Computed values

With transition-state theory on HSE06-D3(BJ)//r2SCAN+rVV10, we obtain for the reaction O-H* + Hf(MeCp)2Me(OMe) → O-Hf(MeCp)2(OMe)* + CH4 (Hf(MeCp)2Me(OMe) = methoxo(methyl)bis(methylcyclopentadienyl)hafnium) on hydroxylated monoclinic ZrO2(-111), with 4.5 bridging OH per nm² (1.33 nm² cell, gas at 10 Pa) (remark: r2SCAN+rVV10 missed its lab check on sticking probabilities; includes a rearrangement of the surface; other bonds change too; with estimated vibrations) a log10 of the rate constant of the reaction from the adsorbed state in s⁻¹ (250 °C) of 7.9. Calculations on a metal with a share of the trapped electrons at interstitial H (charge -1; with two electrons trapped on metals) in low-density amorphous InGaZnO4 (5.53 g/cm³) with r2SCAN meta-GGA (remark: such values missed their lab check, which had only other elements; a learned potential made the glass; some sites may ionize in a larger cell; some sites aren't minima in HSE06; most sites include a lasting rearrangement of the glass; most sites are probably less stable than at charge +1) yield a size of the quadrupole coupling C_Q of ¹¹⁵In (mean over 38 sites where that is In) of 267 MHz, a size of the quadrupole coupling C_Q of ¹¹⁵In (lowest of 38 sites where that is In) of 110 MHz, a size of the quadrupole coupling C_Q of ¹¹⁵In (highest of 38 sites where that is In) of 572 MHz, a scatter (1σ) of the size of the quadrupole coupling C_Q of ¹¹⁵In (over 38 sites where that is In) of 99 MHz, a size of the quadrupole coupling C_Q of ¹¹⁵In (mean over the 10 sites where it's bonded to 3 O) of 307 MHz and a size of the quadrupole coupling C_Q of ¹¹⁵In (mean over the 22 sites where it's bonded to 4 O) of 250 MHz. With DD-r2SCAN, we obtain for a boron-on-silicon substitution in beta-silicon nitride (P6_3/m) (spin-polarized, total moment 1 μB at charge state 0 and 0 μB at charge state -1) (remark: such barriers missed their lab check, and real ones can be far lower) a Marcus capture barrier (hole capture at charge -1) of 0.04 eV. With r2SCAN+rVV10, we obtain for a theta-Al2O3 (001) slab model (space group C2/m, 6 cation layers, no substrate) (indexing cell: 11.8 × 2.9 × 5.6 Å, adsorbates: none) (remark: not checked against measurements; it may have no barrier to the lower form; only metastable) a surface stress along the cell's 2.90 Å edge (positive if tensile) of -0.04 N/m, a surface stress perpendicular to the cell's 2.90 Å edge (positive if tensile) of 8.47 N/m and a magnitude of the shear surface stress along the cell's 2.90 Å edge of 0.00 N/m. With rev-vdW-DF2, we obtain for Al(C2H5)3Cl adsorbed on Al-terminated Al3Ti(110) (remark: this method missed its lab check) a formation energy (against Al(s), CH4(g), HCl(g) and H2(g)) of 1.96 eV. Calculations on one added water molecule (whole or as two hydroxyls) in amorphous In-Ga-Zn oxide (In:Ga:Zn = 4:2:3) (at a site beside a void where it rests at charge 0 as two hydroxyls, with O bonded to Zn at 1.93 Å, Ga at 1.96 Å, and O bonded to Ga at 1.92 Å, Zn at 1.97 Å, In at 2.44 Å, Fermi level at the conduction band minimum, against water vapour) with HSE06 hybrid DFT (remark: a learned potential made the glass; not checked against measurements, and a related check on crystals missed; without dispersion; one site in one model) yield a formation energy (charge 0) of -0.98 eV. Calculations on the reaction CH3C(O)OOH + SiH(OH)(AsH2)(SiH3) → CH3COOH + Si(OH)2(AsH2)(SiH3) in aqueous solution (pure water as a continuum only, non-dissociated solutes at 1 mol/L) with ωB97M-V/C-PCM//B3LYP-D4 (remark: checked against only a few measurements) yield a Gibbs energy of reaction at 25 °C of -435.3 kJ/mol. Calculations on an O atom (bonded to 3 Ga; 3.41 Å from the defect) at interstitial H (charge -1; as H on metal; nearest metals Ga at 1.6 Å, Ga at 2.4 Å, Ga at 2.9 Å, Ga at 3.0 Å and Zn at 3.1 Å) in amorphous Ga-Zn mixed oxide with a molar Ga-to-Zn ratio of 5:1 with r2SCAN meta-GGA (remark: not checked against measurements; a learned potential made the glass; usually not the lowest form at this charge; without the cell's charged background, about 0.2 eV higher per unit of positive charge; with the core hole its sign may differ) yield an initial-state O 1s binding-energy shift (relative to its element's mean in the defect-free film) of 0.25 eV and an initial-state O 1s binding-energy shift (relative to the same atom without the defect) of -0.10 eV. With PBEsol on r2SCAN+rVV10 geometries, we obtain for a free-standing (001) film of 6 cation layers cut from polar orthorhombic (Pca21) HfO2 (polar axis c, 1×2 cell, with 2 × (OH⁻ added on the positive face and H⁺ added on the negative face), doped with 1 Ta for Hf and 1 N for O per 52 Å² cell, dopants in the outermost cation layer at the polarization's positive face) (remark: not checked against measurements; includes a lasting rearrangement of the host; sensitive to the arrangement of H) a change on doping in the vacuum-level step (polarization's positive face minus polarization's negative face) of -0.54 eV. With r2SCAN+rVV10, we obtain for a hydrogen-on-sulfur substitution in 2H-molybdenum disulfide a Bader charge of the H atom (defect charge +1) of -0.42 e, a Bader charge of the H atom (defect charge 0) of -0.41 e and a Bader charge of the H atom (defect charge -1) of -0.40 e. Calculations on gaseous Se(NH2)2 (name: diamidoselenium) with ωB97X-D3(BJ) yield a Se-N distance (center to ligand) of 1.827 Å and a N-Se-N angle of 108 degrees. With ωB97M-V//r2SCAN+rVV10, we obtain for the reaction Pb* + 2 F* → Pb vacancy + PbF2(g) at a top Pb atom (originally bonded to 7 F) on β-PbF2 (111) facet (1.35 nm² slab cell) (remark: not checked against measurements; the vacancy's form may be peculiar to r2SCAN+rVV10) a desorption energy of the etch product of 2.92 eV. Calculations on a Co atom (bonded to 6 O) of gaseous tris(acetylacetonato)cobalt (Co(acac)3) (gas phase, single molecule) with HSE06 ΔSCF on r2SCAN+rVV10 geometries (remark: its calibration, in a metal, may not carry over; functionals disagree widely; less sure for a transition metal in a compound) yield a core-level Co 2p3/2 binding energy (from the vacuum level, calibrated to one measured line) of 787.88 eV. Calculations on silicon atoms randomly occupying zirconium lattice sites in orthorhombic zirconium monosilicide (Cmcm) (concentration 12% on the zirconium sublattice, 6.2 per 100 sites overall, frozen ions, orientationally averaged) with LDA + Kubo-Greenwood on PBEsol geometries (remark: not checked against measurements; many defects may have changed form on relaxing; not fully relaxed) yield a residual resistivity of 147 μΩ cm and a residual resistivity per defect concentration of 24 μΩ cm per % of sites. With transition-state theory on ωB97M-V//PBE0-D3(BJ), we obtain for the gas-phase reaction Hf(OiPr)4 + HF → HfF(OiPr)3 + iPrOH (remark: not checked against measurements; the reactants first form a complex; the barrier from the reactants' complex may be much higher) a log10 of the rate per molecule in s⁻¹ under 100 Pa of the co-reactant (200 °C) of 6.2, a log10 of the rate per molecule in s⁻¹ under 100 Pa of the co-reactant (300 °C) of 5.3 and a log10 of the rate per molecule in s⁻¹ under 100 Pa of the co-reactant (400 °C) of 4.7. With ωB97M-V//r2SCAN+rVV10, we obtain for the reaction OH* + EtSH → SEt* + H2O (surface group's replacement) on silanol-terminated SiO2(101) in the α-cristobalite structure, α_OH = 4.9 OH/nm² (single silanols only) (in-plane supercell area 1.63 nm²) (remark: not checked against measurements) an adsorption energy before reaction (negative if bound) of -0.60 eV, a reaction energy (from the separated reactants to the separated products) of 0.42 eV, a reaction energy (from the separated reactants to the separated products, at the best site found) of 0.34 eV, a reaction energy (from the separated reactants to the adsorbed products, before desorption) of -0.11 eV and a desorption energy of the gaseous product of 0.53 eV. With r2SCAN meta-GGA, we obtain for an O atom (bonded to 2 In and 1 Ga at 1.87 to 2.21 Å) in amorphous In-Ga-Zn oxide (In:Ga:Zn = 2:1:1) (defect-free, quenched sample 7) (remark: such values missed their lab check; a learned potential made the glass) a quadrupole coupling C_Q of ¹⁷O of 6.00 MHz and a field-gradient asymmetry η of 0.36. Calculations on an O atom (bonded to 1 In and 2 Ga at 1.86 to 2.13 Å) in amorphous In-Ga oxide (In:Ga = 1:1) (defect-free, quenched sample 1) with r2SCAN meta-GGA (remark: such values missed their lab check; a learned potential made the glass) yield a quadrupole coupling C_Q of ¹⁷O of 4.72 MHz and a field-gradient asymmetry η of 0.69. Calculations on the reaction NH* + O* → OH* + N* on Sc/Si-terminated ScSi(010) (axes c < a < b) with RPBE//rev-vdW-DF2 (remark: the program warned about an electronic state; a lower minimum lies just before the saddle) yield an activation barrier from the separately adsorbed reactants of 0.28 eV. Calculations on the anation of [Co(H2O)6]³⁺ by CH2N5⁻ in aqueous medium to yield [Co(CH2N5)(H2O)5]²⁺ and H2O (ligand, in any protonation state: 5-aminotetrazolate) with PBE0-D3(BJ)/SMD//B3LYP-D4 with no outer waters (remark: the same calculation in ωB97M-V/SMD missed its lab check; the method's mean absolute error on like measurements is 8.8 log units; a ligand is largely a radical, so the oxidation state is only formal) yield a log10 of the binding constant at 25 °C of 31.2. Calculations on ZnMe2 adsorbed on Si0.5Ge0.5(100)-(2×1), with one H on each dimer atom (coverage 0.82 per nm², reacted: split into ZnCH3 (on Ge) and CH3 (on Si), 1 Zn-C bond opened) with rev-vdW-DF2//r2SCAN+rVV10 (remark: not checked against measurements; one random arrangement of the alloy; other products may be lower) yield a reactive adsorption energy from the gas (negative if exothermic) of -0.69 eV. Calculations on an interstitial Ga in PSG, P/Si = 0.125 (q = +1, E_F = E_g/2 above the VBM, average of the lowest-energy sites of all cells) with r2SCAN meta-GGA (remark: not checked against measurements; the glass is a bond-switching model) yield a solution energy (against bulk Ga) of 0.63 eV and a solution energy (against a free Ga atom) of -2.21 eV. With r2SCAN+rVV10, we obtain for a free-standing (112) slab of tetragonal (P42/nmc) HfO2 with 8 cation layers (top and bottom surfaces each with 5 H2O added per 36 Å², Miller indices of the 3.6 × 3.6 × 5.2 Å cell) (remark: not checked against measurements; the film left that phase as it relaxed, and what it became depends on the search) an effective coordination number in cation layer 1 (counted from the surface, mean of both faces) of 6.8, an effective coordination number in cation layer 2 (counted from the surface, mean of both faces) of 6.6, an effective coordination number in cation layer 3 (counted from the surface, mean of both faces) of 6.8 and an effective coordination number in cation layer 4 (counted from the surface, mean of both faces) of 6.8. Calculations on a surface Si atom (bonded to 3 Co and 3 Si, and to Cl of the adsorbate; 0.1 Å below the adsorbate-free surface's top heavy atom; one of 3 alike) beside intact adsorbed BCl3 on bare CoSi2(111), ending in a Si-Co-Si trilayer (coverage 0.91 per nm²) with r2SCAN on r2SCAN+rVV10 geometries (remark: at best metastable, as a reacted form is lower) yield a Bader charge of Si (ground state) of 0.83 e and a Bader charge of Si (with the core hole, counting its charge) of -0.11 e. With DFT-LDA, we obtain for polar orthorhombic (Pca21) HfO2 with Sr on 3.12% of the cation sites and compensating vacancies on 1.56% of the O sites ((111) film at +3% biaxial strain, one quasi-random Hf31SrO63 cell, uniform polarization reversal with the polar and spacer layers swapping roles) (remark: not checked against measurements) an energy of the reversed state relative to the start, with the dopants left in place of 8.8 meV per formula unit and a spontaneous polarization (half the charge switched along c) of 44.9 μC/cm². Calculations on a Zn atom (with a share of the trapped electrons; neighbours O at 1.98, 2.12 and 2.18 Å; nearest metal Zn at 2.47 Å; 3.6 Å from the defect) at interstitial H (charge -1; as a hydroxyl; nearest metals Ga at 2.5 Å, Ga at 2.6 Å, Ga at 2.6 Å, In at 2.7 Å and Ga at 3.4 Å) in a-InGaZnO (In:Ga:Zn = 1:2:1) with r2SCAN meta-GGA (remark: a learned potential made the glass; metals trap two of the electrons, and in HSE06 such forms are almost never as stable as charge +1; includes a lasting rearrangement of the glass) yield a gain of s electrons in the atom's sphere (relative to the same atom without the defect) of 0.12. With r2SCAN + T-matrix and Boltzmann transport, we obtain for a chromium-on-silicon substitution in 3C-silicon carbide (q = +2, defect density 1×10²⁰ cm⁻³, without phonon-carrier scattering) (remark: this method missed its lab check on dopants that give free carriers; the defect's scattering is probably a little low; may not be converged in the phonon mesh) a lattice thermal conductivity at 200 K of 439 W/(m K), a lattice thermal conductivity at 400 K of 212 W/(m K) and a lattice thermal conductivity at 600 K of 145 W/(m K). With r2SCAN meta-GGA, we obtain for cobalt diffusion via vacancies in cubic ruthenium aluminide (Pm-3m) (at a Ru lattice site with a paired Ru vacancy, rich limits bounded by the pure elements or by spontaneously forming vacancies, no competing compounds included) (remark: this method missed its lab check; an upper bound; diffusion in real samples may be far faster) an activation energy of diffusion with equilibrium vacancies (Ru-rich) of 3.91 eV and an activation energy of diffusion with equilibrium vacancies (Al-rich) of 2.49 eV. With RPBE//r2SCAN+rVV10, we obtain for the etch step (*Si)(*SiF)2SiF + H2O(g) + H2O(g) → (*Si)(*SiF)2Si(OH) + HF(g) + H2O(g) (H2O replacing F, with a second H2O as the proton's relay) on Si(110):F (1 F per top Si) (A_cell = 1.25 nm²) (remark: not checked against measurements) a co-adsorption energy of both molecules before reaction (negative if bound) of -0.20 eV, a reaction energy (from the separated reactants to the separated products) of 0.31 eV, a reaction energy (from the separated reactants to the adsorbed products, before desorption) of 0.77 eV and a desorption energy of both gaseous products of -0.47 eV. With rev-vdW-DF2, we obtain for cyclo[CH2CH2CH2CH2CHCH]* → cyclo[CH2CH2CH2CHCHCH]* + H* on Ru/Si-terminated CsCl-type RuSi(110) (remark: not checked against measurements) a reaction energy (each species adsorbed separately) of 0.30 eV. Calculations on the reaction Pt(CH3)2(CO)2(g) + 2 SiH3Cl(g) → PtSi(s) + SiCl2(g) + 2 CO(g) + 3 H2(g) + 2 CH3(g) with ωB97M-V with measured sublimation enthalpies and rev-vdW-DF2's formation energy of the solid (remark: this method missed its lab check) yield a reaction enthalpy at 298 K of 2.73 eV. With HSE06 on r2SCAN+rVV10 geometries, we obtain for an isolated slab with 6 metal-atom layers built from bulk ferroelectric Pca21 Hf0.5Zr0.5O2 in the (011) orientation (polar c axis, layer-by-layer Hf/Zr ordering, coverage of 3 H2O on each face with 1 H⁺ relocated from the positive to the negative face, both per 37 Å²) (remark: not checked against measurements; some molecules are loosely bound and turn easily; sensitive to the arrangement of H) a vacuum level at the polarization's positive face minus that at its negative face of -0.22 eV and a change in ionisation energy from the bare film (from the bulk band edge, mean of both faces) of -0.28 eV.